Computed values

crystal & space group & system & theory & remark & result & measured \\
\hline
MnCo$_4$Sn$_6$ & Cm, no. 8 & (10$\bar{1}$) surface & r2SCAN & on the Mn side of (10−1), N next to Co and Mn, H to Co & dissociative chemisorption energy of NH$_3$ with fragments on neighbouring sites at the r²SCAN level -1.17 eV & - \\
Ca$_3$ZnV$_4$(PO$_4$)$_8$ & C2/m, no. 12 & - & r²SCAN+U & - & largest atomic magnetic moment 0.81 Bohr magnetons; μ$_{0M}$ 0.00 T; min(E$_{non}$-FM) − E$_{FM}$ -2 meV per magnetic atom & - \\
CaAs$_2$P & P$\bar{1}$, no. 2 & (1$\bar{1}$0) surface & r²SCAN+rVV10 & - & E$_{surf}$ 0.7 J m-2 & - \\
SrAg$_3$As$_2$ & C2/m, no. 12 & - & r²SCAN+rVV10 & - & volume per atom 21 Å^3/atom & - \\
La$_2$Cu$_2$Ga & Immm, no. 71 & - & r2SCAN & - & mass density 7.19 g/cc; energy relative to competing phases 48 meV/atom; cohesive energy 4.04 eV/atom; DOS at E$_F$ 0.93 per eV per atom & - \\
Zr3Ge2 & P4/mbm & (211) surface & r²SCAN+rVV10 & - & WF 3.8 eV & - \\
kesterite Cu$_2$MgSnS$_4$ & - & - & an optimally tuned hybrid (PBE-based, with a spin-orbit correction) & - & computed energy difference ΔE$_g$ between the smallest direct and fundamental band gaps using the optimally tuned (OT) hybrid 0.00 eV & - \\
Ga2SiSe & I-42d & (110) surface & the study of adsorption in HSE06 (starting from r²SCAN's structures) & - & adsorption energy E$_{ads}$ of CO calculated with the HSE06 hybrid functional -0.30 eV & - \\
BaZn$_2$Si$_2$O$_7$ & Cmcm, no. 63 & - & HSE06 & - & computed E$_g$^dir 5.43 eV & - \\
cadmium thiogallate (CdGa$_2$S$_4$) & - & - & r2SCAN & - & mass density 3.95 g/cc; energy relative to competing phases -30 meV/atom; cohesive energy 3.50 eV/atom & density = 4.03 g/cm³ (defect chalcopyrite) \\
L12 NiPt3 & Pm-3m & (111) surface & r2SCAN & - & WF 5.3 eV & - \\
CaBe$_7$Sn$_8$Sb$_{16}$ & I$\bar{4}$, no. 82 & - & HSEsol & - & volume per atom 28 Å^3/atom & - \\
Cu$_3$PSe$_4$ & Pmn2$_1$, no. 31 & C interstitial defect (C$_{\mathrm{i}}$) & the study of a defect (r²SCAN, against HSE06's band edges) & - & defect formation energy at mid-gap under the most favorable growth conditions 3.34 eV; ΔE$_f$ of the interstitial (E$_F$ at mid-gap, μ of the pure element) 3.34 eV & - \\
RaTi$_2$O$_5$ & Pnma, no. 62 & (011) surface & r2SCAN & - & E$_{surf}$ 0.8 J m-2 & - \\
Hf4C3N & R-3m & dilute Ta solute & r2SCAN & - & Ta solution energy E$_{sol}$ -1.52 eV; Ta dissolution enthalpy under solute-saturated conditions -0.02 eV; Ta-induced volume change per dopant atom -3.3 Å^3 & - \\
Ge2TeSe & Pm & - & r²SCAN+rVV10 & - & E$_f$ -0.1 eV/atom & - \\